At the LAK on r²SCAN geometries level, GaAlAs2:Be (P-4m2, [Be] = 6.8×10²⁰ cm⁻³, 6.25% of Al sites) (ordered alloy, periodic array of neutral dopants, at the undoped r2SCAN lattice, no spin-orbit coupling) (remark: not checked against measurements) shows a number of free holes per dopant of 1. At the rev-vdW-DF2 level, the band of the symmetric C-H stretch of CH3 bonded to O (one mode per cell) at the reacting site before the step OMe* → O* + CH3* (earlier: OMe is adsorbed alone) on Mo(110) (clean) (1.1 nm² cell) (remark: not checked against measurements) shows an infrared intensity (per cell, field normal to the surface) of 18 km/mol. According to GGA-PBEsol, B at the Σ13 (320)[001] STGB in fcc Cu (one solute atom per 0.69 nm²) (remark: the same calculation in r2SCAN missed its lab check) has a segregation energy from an interstitial site in bulk Cu (negative if bound) (most stable site) of -1.64 eV. At the HSE level, O interstitial near the interface between Al2O3 and As-terminated In0.5Ga0.5As(001) (0.4 Å into the In0.5Ga0.5As from interface 1, the upper As-terminated (001) face of In0.5Ga0.5As against Al2O3, bonded to 3 Al at charge 0, bonded to 3 Al at charge -2) (remark: one site in one model; the defect moves or rebonds away from this site; its depth differs with its charge; this method missed its lab check) shows an effective correlation energy U (charge -1) of 1.34 eV. According to optB88-vdW//rev-vdW-DF2, CH3CH2I* → CH2CH2I* + H* on Rh(111) precovered with 3.0 CH2CHCH2/nm² (1.01 nm² cell) (remark: the same calculation in rev-vdW-DF2 missed its lab check on clean surfaces' barriers; the layer rearranges into a higher form than its reference, and a lower one may exist; an adsorbed state may be short-lived) has a reverse activation barrier from the separately adsorbed products of 0.70 eV. According to r²SCAN+rVV10//rev-vdW-DF2, the reaction AlH2(dmap)* → AlH2* + dmap* on Al-terminated NiAl(100) (dmap: 1-dimethylamino-2-propoxide) (remark: the same calculation in rev-vdW-DF2 missed its lab check; only an estimate, as no saddle converged) has an activation barrier from the adsorbed reactant of 1.98 eV and an energy of the transition state relative to the gas-phase reactant of -1.69 eV. At the r²SCAN on PBEsol geometries level, randomly placed Ir atoms on Ru sites in Ru [P63/mmc] (25.0 per 100 lattice sites) shows a rough share of the projected density of states at the Fermi level (on Ru) of 78 % and a rough share of the projected density of states at the Fermi level (on Ir) of 22 %. According to harmonic transition-state theory on optB88-vdW//rev-vdW-DF2, the reaction HfCp2(NH)Cl* → HfCp2Cl* + NH* on Hf/N-terminated HfN(100) (remark: the same calculation in rev-vdW-DF2 missed its lab check on barriers; a lower path, on which other bonds change too, may exist; the barrier may be too low, as DFT didn't follow the whole path; the barrier may be far too high, as the path may not begin at the reactant's lowest pose) has a log10 of the forward rate constant in s⁻¹ (200 °C) of -9.1, a log10 of the forward rate constant in s⁻¹ (300 °C) of -5.3, a log10 of the forward rate constant in s⁻¹ (400 °C) of -2.6 and a log10 of the backward rate constant in s⁻¹ (300 °C, per site at unit coverages) of 2.5. At the harmonic transition-state theory on r²SCAN+rVV10//rev-vdW-DF2 level, the reaction MoH2Cp2* → MoH2(Cp)* + (Cp)* on Si-terminated tetragonal MoSi2(112) precovered with 3.6 N(CH3)2 per nm² (1.65 nm² cell) (remark: the same calculation in rev-vdW-DF2 missed its lab check on clean surfaces' barriers; a lower path may have been missed; DFT didn't follow the whole path; may be too fast, as any rise to the separated fragments isn't counted) shows a log10 of the forward rate constant in s⁻¹ (200 °C) of -4.7, a log10 of the forward rate constant in s⁻¹ (300 °C) of -1.5, a log10 of the forward rate constant in s⁻¹ (400 °C) of 0.8 and a log10 of the reaction probability per collision from the gas (300 °C, if the layer doesn't block it) of -13.7. According to rev-vdW-DF2//r²SCAN+rVV10, the etch step CCl4(g) → CCl3 (near the surface, with no covalent bond to it) + Cl (on 1 Si), with the surface's N-Si and N-Si parted (CCl4 breaking its C-Cl bond) on adsorbate-free β-Si3N4(10-10) (1.32 nm² cell) (remark: not checked against measurements; a lower product lies off this path) has a reaction energy (from the separated reactants to the product) of -2.08 eV. According to r²SCAN, an O atom (bonded to 4 In; 3.68 Å from the defect) at an O vacancy (charge +2; the missing O was bonded to 3 In; nearest metals In at 2.1 Å, In at 2.2 Å, In at 2.4 Å, In at 2.8 Å and In at 3.3 Å) in amorphous In2O3 (remark: not checked against measurements; a learned potential made the glass; without the cell's charged background, about 0.2 eV higher per unit of positive charge; with the core hole its sign may differ) has an initial-state O 1s binding-energy shift (relative to its element's mean in the defect-free film) of 0.30 eV and an initial-state O 1s binding-energy shift (relative to the same atom without the defect) of 0.39 eV. According to r²SCAN, a substitutional bismuth impurity at the silicon site in zircon-type hafnium(IV) silicate has a unpaired electrons (charge -5) of 0.0, a local moment on the Bi atom (charge -2, in its PAW sphere) of 0.42 μB and a local moment on the Bi atom (charge -4, in its PAW sphere) of 0.37 μB. According to r²SCAN, a substitutional chromium impurity at the titanium site in tetragonal strontium titanium trioxide [I4/mcm] (net spin 1 μB at charge +1 and 2 μB at charge 0) (remark: depends on the cell's size; may include a distortion of the host itself) has a mass-weighted displacement ΔQ between the charge states (+1/0) of 3.65 amu^½ Å and a largest displacement of an atom between the charge states (+1/0) of 0.19 Å. According to LDA, the 8-formula-unit SrTiO3 perovskite supercell with 1 Mg substituted for Ti and 2 La for Sr (lowest arrangement found, stress-free, space group P1, pseudocubic axes a ≤ b ≤ c) (remark: the same calculation in r2SCAN+rVV10 missed its lab check; functionals disagree on how polar it is; the cell is polar, so this may be a frozen ferroelectric's response; omits the quantum motion that keeps real SrTiO3 non-polar) has a soft-mode share of the ionic permittivity along b of 0.13. At the r²SCAN+rVV10//rev-vdW-DF2 level, the reaction Zr(cyclo[CCHCHCHCH])(CH3)2(Cp)* → Zr(CH3)2(Cp)* + cyclo[CCHCHCHCH]* on Al-terminated D023-ZrAl3(110) (remark: the same calculation in rev-vdW-DF2 missed its lab check; no saddle was found on the path) shows an energy of the proposed path's top above the adsorbed reactant of 0.18 eV. At the r²SCAN with a full core hole level, an O atom (neighbours Zn at 1.99 Å (which has 3 O), Zn at 2.01 Å (4 O), In at 2.14 Å (5 O), In at 2.19 Å (6 O); 3.48 Å from the defect) at an O vacancy (charge +2; the missing O was bonded to 2 In and 1 Zn; nearest metals In at 2.1 Å, Zn at 2.2 Å, In at 2.3 Å, Zn at 2.6 Å and Zn at 3.2 Å) in non-crystalline In-Zn oxide of metal composition In:Zn = 1:2 (1 eV broadening, energy scale calibrated to ZnO's measured peak) (remark: not checked against measurements; a learned potential made the glass) shows a peak cross-section of the O K-edge absorption (1st of 3 peaks) of 0.93 Mb, a peak cross-section of the O K-edge absorption (2nd of 3 peaks) of 0.73 Mb and a peak cross-section of the O K-edge absorption (3rd of 3 peaks) of 0.60 Mb. According to HSE06-D3(BJ)//r²SCAN+rVV10, the reaction SiMe3(NHSiMe3) → SiMe3* + NHSiMe3* (dissociative adsorption) on bare monoclinic HfO2(-111) (1.31 nm² cell) has a theoretical gap of the thin slab with its surface states (before the step) of 5.62 eV, a highest occupied level of the slab (before the step, relative to vacuum) of -7.55 eV, a lowest unoccupied level of the slab (before the step, relative to vacuum) of -1.94 eV, a theoretical gap of the thin slab with its surface states (at the transition state) of 4.57 eV and a theoretical gap of the thin slab with its surface states (with the products adsorbed) of 5.38 eV. At the HISS level, platinum at a substitutional site neighboring a fluorine interstitial defect in diamond cubic elemental silicon (net spin 0 μB at charge +1 and 1 μB at charge 0, in a metastable form at charge +1) (remark: such values missed their lab check) shows a relaxation energy (charge +1, from the geometry of charge 0) of 0.13 eV, a Huang Rhys factor (charge +1, from the geometry of charge 0) of 6.4, an effective phonon energy (charge +1, along the +1/0 configuration coordinate) of 21 meV, a relaxation energy (charge 0, from the geometry of charge +1) of 0.13 eV, a Huang Rhys factor (charge 0, from the geometry of charge +1) of 6.3 and an effective phonon energy (charge 0, along the +1/0 configuration coordinate) of 21 meV. At the DD-r²SCAN level, a substitutional magnesium impurity at the aluminum site in w-aluminium nitride (net spin 1 μB at charge 0 and 0 μB at charge -1) shows a transition level above valence band (0/-1) of 1.17 eV and a transition level below conduction band (0/-1) of 5.48 eV. Measurements on AlN (P63mc) find a defect level above the valence band of 630 meV (for Mg, acceptor). Measurements on AlN (wurtzite, P63mc) find a defect level above the valence band of 0.51 eV (for Mg, acceptor). At the r²SCAN level, diffusion of the Al self-interstitial along the coincidence interface of NiAl(110) with N-terminated wurtzite AlN(000-1) (matched at 8:11 surface cells, rotated by 12.4°, AlN strained by 3.7% and -2.7%) (remark: this method missed its lab check; an idealized interface; the defect's lowest form includes an antisite, and might come apart; may depend on the cell's width) shows a migration barrier (along [1-10]) of 1.93 eV. According to DD-PBE0 on HSE06 geometries, Bi on Si's site in Si2N2O [Cmc21] (charge 0, spin 1/2, about C1 symmetry, nucleus: Si with 1 O at 1.61 Å and 3 N at 1.68 to 1.75 Å, 4.83 Å from the atom with the most spin) has a net spin on the atom (in its Voronoi cell) of 0.008 electrons. According to r²SCAN molecular dynamics, a recoiling Mo atom in moly disulfide (2H polytype, bonded to 6 S, 150-atom cell at 0 K, at r2SCAN+rVV10's lattice, kicked along [-0.32 1 -0.68 -0.47], 16° from pointing at a bonded neighbour, on a line that passes 0.7 Å from the S atom 2.3 Å ahead, one trajectory after a recoil of 22.6 eV) has a kinetic energy of the struck atom (at 69.69 fs) of 3.10 eV, a kinetic energy of the struck atom (at 100.7 fs) of 1.22 eV, a kinetic energy of the struck atom (at 154.67 fs) of 0.54 eV, a kinetic energy of the struck atom (at 228.66 fs) of 0.64 eV, a kinetic energy of the struck atom (at 339.07 fs) of 0.28 eV and a kinetic energy of the struck atom (at 513.51 fs) of 0.74 eV. At the LAK on r²SCAN geometries level, tellurium-doped InSb (F-43m) with a dopant concentration of 9.0×10²⁰ atoms/cm³ (6.25% of the antimony replaced) (periodic array of neutral dopants, at the undoped r2SCAN+rVV10 lattice, no spin-orbit coupling) (remark: the same calculation in HSE06 missed its lab check) shows a rise of the absorption edge (undoped host with as many electrons in rigid bands) of 1.071 eV, an optical effective mass (undoped host with as many electrons in rigid bands) of 0.210 m_e and a unscreened plasma energy (undoped host with as many electrons in rigid bands) of 2.43 eV. According to r²SCAN, the W adatom on Si-terminated C11b WSi2(101) (ideal cut, lowest-energy termination) (remark: not checked against measurements; uses lower magnetic states in which it wasn't relaxed; this ideal face wouldn't be stable in equilibrium; may not be converged with the cell's size) has an effective formation energy (against the bulk, stoichiometric crystal at 300 °C) of 2.32 eV. According to ωB97M-V//ωB97X-D3(BJ), the gas-phase abstraction Sn(CH3)4 + O → Sn(CH2)(CH3)3 + OH has a Eckart tunneling factor at the highest transition state (100 °C) of 3.9, a Eckart tunneling factor at the highest transition state (200 °C) of 2.4, a Eckart tunneling factor at the highest transition state (300 °C) of 1.9 and a Eckart tunneling factor at the highest transition state (400 °C) of 1.6. According to HISS, interstitial Ru in 4H-SiC [P63mc] (net spin 1 μB at charge +1 and 0 μB at charge 0, in a metastable form at charge 0) (remark: one charge is never the lowest (negative U); a lower electronic state was found; such barriers missed their lab check, and real ones can be far lower) has a classical capture barrier from the configuration-coordinate curves (electron capture at charge +1) of 0.01 eV, a Marcus capture barrier (electron capture at charge +1) of 0.01 eV and a Marcus capture barrier (hole capture at charge 0) of 1.77 eV. At the r²SCAN+rVV10 level, ZrO2, tetragonal, S.G. P42/nmc, C on 3.12% of anion sites, compensating O vacancies on 3.12% of O sites (stress-free, Zr32C2O60 cell) (remark: this method missed its lab check) shows a mean static permittivity (at fixed strain) of 40.9, a lowest principal static permittivity (at fixed strain) of 21.1, a middle principal static permittivity (at fixed strain) of 48.3 and a highest principal static permittivity (at fixed strain) of 53.4. At the ωB97X-D3(BJ) level, gaseous Si(OMe)3(Me-amd)⁺ (doublet, cation of: (N,N'-dimethylacetamidinato)trimethoxysilane) shows a Hirshfeld spin population on the N,N'-dimethylacetamidinato ligand of 0.99. According to LAK on r²SCAN geometries, an O atom (bonded to 2 In and 2 Zn at 1.98 to 2.25 Å) in a-InGaZnO (In:Ga:Zn = 2:1:3) (defect-free, quenched sample 7) (remark: such values missed their lab check; a learned potential made the glass) has a quadrupole coupling C_Q of ¹⁷O of 2.18 MHz. According to transition-state theory on RPBE with PBEsol's prefactor, a single Mn adatom at a B step (with a triangular microfacet) of Hf(0001) (remark: the same calculation in r2SCAN+rVV10 missed its lab check on barriers; functionals disagree on its spin; the prefactor is assumed, and may be tenfold off) has a rate per path of descending the step by exchange (25 °C) of 290 s⁻¹, a rate per path of descending the step by exchange (100 °C) of 27000 s⁻¹, a rate per path of descending the step by exchange (250 °C) of 4.6e+06 s⁻¹ and a rate per path of descending the step by exchange (400 °C) of 8.1e+07 s⁻¹. According to LAK on r²SCAN geometries, an O atom (bonded to 3 In at 2.01 to 2.11 Å) in non-crystalline In-Ga oxide of metal composition In:Ga = 3:1 (defect-free, quenched sample 7) (remark: such values missed their lab check; a learned potential made the glass) has a quadrupole coupling C_Q of ¹⁷O of 5.20 MHz. At the DD-PBE0 + transition-state theory with r²SCAN prefactors level, the Cl_O defect in a-In-Zn-O (In/Zn = 1/1) (mean over sites) (remark: a learned potential made the glass; not checked against measurements; a lower hop is often missed; one hop doesn't show how mobile it is) shows a log10 of the lowest-barrier hop's rate per second (charge +1, Cl moves to another place, at 100 °C) of -15.2, a log10 of the lowest-barrier hop's rate per second (charge +1, Cl moves to another place, at 250 °C) of -7.1 and a log10 of the lowest-barrier hop's rate per second (charge +1, Cl moves to another place, at 400 °C) of -2.6.